According to GGA-PBEsol, ordered Hf₀.₂₅Ti₀.₇₅Si (Pmn2₁) (Pmn21 order with 20% unlike pairs) (remark: doubtful: it includes the strain energy of another functional's geometry) has an E_rel (reference: P21/m ordering, 30% unlike pairs) of -7.092 meV/atom.